Computed values

DFT-PBEsol predicts that N3 Sc2 Y1 (space group Pmmn, orthorhombic) has a lowest zone-centre optic mode frequency (negative when imaginary) of 132.1 cm⁻¹.
PET-MAD-S 1.6 (machine-learned potential) gives LaZrSi (space group P4/nmm) a lowest zone-centre optic mode frequency (negative when imaginary) of 74.87 cm⁻¹.
DFT-PBEsol gives Nb2 Te3 (space group P2_1/m, monoclinic) a lowest zone-centre optic mode frequency (negative when imaginary) of 67.84 cm⁻¹.
MACE-MPA-0 (machine-learned potential) gives Ca3 Ir2 Zn3 (space group Cmcm, orthorhombic) a lowest zone-centre optic mode frequency (negative when imaginary) of 30.07 cm⁻¹.
DFT-PBEsol gives Co6 Hf1 Si6 (space group P6/mmm, hexagonal) a lowest zone-centre optic mode frequency (negative when imaginary) of -114.8 cm⁻¹.
DFT-PBEsol gives Al5 Co4 Si1 (space group C2/m, monoclinic) a lowest zone-centre optic mode frequency (negative when imaginary) of 115.3 cm⁻¹.
PBEsol+D3(BJ) gives Ge3 Zr1 (space group Cmcm, orthorhombic) a lowest zone-centre optic mode frequency (negative when imaginary) of 46.05 cm⁻¹.
PET-OMat-S (machine-learned potential) predicts that As1 Pd8 Zn2 (space group Immm, orthorhombic) has a lowest zone-centre optic mode frequency (negative when imaginary) of 15.24 cm⁻¹.
DFT-PBEsol gives Mn1 Rh2 Ti1 (space group P4/mmm, tetragonal) a lowest zone-centre optic mode frequency (negative when imaginary) of 139.5 cm⁻¹.
DFT-PBEsol predicts that Cr2 Sb1 Te6 (space group P-31m, trigonal) (remark: not the ground state) has a lowest zone-centre optic mode frequency (negative when imaginary) of 47.93 cm⁻¹.
DFT-PBEsol predicts that CrRuIrGa (space group F-43m) (remark: not the ground state) has a lowest zone-centre optic mode frequency (negative when imaginary) of 192.6 cm⁻¹.
SevenNet-l3i5+D3(BJ) (machine-learned potential) predicts that C1 F2 Sc2 (space group R-3m, rhombohedral) has a lowest zone-centre optic mode frequency (negative when imaginary) of 154.0 cm⁻¹.
SevenNet-0 (machine-learned potential) predicts that CoPt2Ni3 (space group P-3m1) has a lowest zone-centre optic mode frequency (negative when imaginary) of 43.74 cm⁻¹.
MACE-MPA-0 (machine-learned potential) predicts that Co2 Ga1 Y2 (space group Cmmm, orthorhombic) has a lowest zone-centre optic mode frequency (negative when imaginary) of 100.4 cm⁻¹.
SevenNet-0 (machine-learned potential) predicts that Hf3Zr6N (space group Cmc21) has a lowest zone-centre optic mode frequency (negative when imaginary) of 33.31 cm⁻¹.
DFT-PBEsol gives Al3 Cu7 (space group C2/m, monoclinic) a lowest zone-centre optic mode frequency (negative when imaginary) of 91.01 cm⁻¹.